KMgH9C2O10 in P-1, neutral H vacancy (site 1 of 5), 46-atom cell, from the pure elements
functional: r²SCAN
energy of formation: 2.7 eV

tetragonal ordered InAs0.25Sb0.75 in #121
functional: HSE12
computed E_gap: 0.4 eV

rhombohedral Na2CdSnCl6 in #146, neutral cadmium-on-sodium antisite (Cd(Na)) (site 2 of 2), 30-atom host supercell
functional: DFT-LDA
net spin magnetic moment per cell: 1 μ_B
maximum spin magnetic moment on a single atom: 0.689 μ_B

B2 MnPd, nickel-for-palladium substitution (Ni(Pd)), substitution level 1/16
functional: GGA-PBEsol
lattice constant a: 3.040 Å
mean distance between the dopant and its 8 nearest neighbours: 2.559 Å
relative change in volume per atom: -1.048 %

hexagonal PuCl3 in #176, neutral helium in an interstitial position (He(i)), 24-atom host supercell
functional: GGA-PBEsol
remark: doubtful
density of states within about 0.4 eV of the Fermi energy: 1.688 states/eV per atom
spin polarisation in the vicinity of the Fermi level: 100 %

trigonal Ga7AlSe6S2 in #156, tellurium-for-sulfur substitution (Te(S)) (next to 3 Ga), substitution level 1/6
functional: PBEsol+D3
computed largest eigenvalue gap in the neighborhood of the Fermi level: 0.989 eV
computed highest occupied to lowest unoccupied eigenvalue gap: 0.989 eV

monoclinic CuIn2S2Se2 in #5, neutral selenium-on-copper antisite (Se(Cu)), 35-atom host supercell
functional: r2SCAN+D3(BJ)-ATM
density of states within about 0.4 eV of the Fermi energy: 0.506 states/eV per atom

W2Re2MoS6Se4 in Cm
functional: r2SCAN+D3(BJ)
enthalpy of formation: -0.7 eV per atom